Calculated properties

## densified amorphous SiO2, one CH4 molecule, at one cell's bottleneck, in a ring of 10 Si and 10 O atoms, centred 2.04 Å from the nearest atom of the undisturbed glass, closest contact H to O 2.18 Å
PBE0-D3(BJ) on r2SCAN+rVV10 geometries results
remark: not checked against measurements; the glass is a bond-switching model
percolation barrier for permeation through the glass, measured from the free gas: 1.99 eV
activation energy for diffusion, from the most stable site to the top of the easiest path through the glass: 2.19 eV

## hydrogenated amorphous silicon nitride (SiN:H) with 20% H (modelled as Si44N62H26), one NO molecule, at one cell's bottleneck, in a ring of 9 Si and 9 N atoms, centred 1.69 Å from the nearest atom of the undisturbed glass, closest contact O to H 1.93 Å
PBE0-D3(BJ) on r2SCAN+rVV10 geometries results
remark: not checked against measurements; the glass is a bond-switching model; the search can miss sites where the gas takes an electron or reacts; for the intact gas, which may also react with the glass
percolation barrier for permeation through the glass, measured from the free gas: 0.68 eV

## amorphous Si4O5N2 network, one CO molecule, diffusion bottleneck of a single cell, in an Si6N1O5 ring, centered 1.98 Å from the closest atom of the guest-free glass, closest contact d(C–O) = 2.39 Å
PBE0-D3(BJ) on r2SCAN+rVV10 geometries results
remark: not checked against measurements; a learned potential made the glass; for the intact gas, which may also react with the glass
percolation barrier for permeation through the glass, measured from the free gas: 1.64 eV

## Si22C22O33H66 model of organosilicate glass (SiCOH) with a methyl-to-silicon ratio of 1, one HCl molecule, at the migration bottleneck of one glass model, centred 1.44 Å from the nearest atom before gas insertion, tightest contact 1.96 Å from guest H to host O
rev-vdW-DF2 on r2SCAN+rVV10 geometries results
remark: not checked against measurements; the glass is a bond-switching model; a lower path may be missing; the top is approximate, as no saddle converged
percolation barrier for permeation through the glass, measured from the free gas: 0.07 eV
activation energy for diffusion, from the most stable site to the top of the easiest path through the glass: 0.56 eV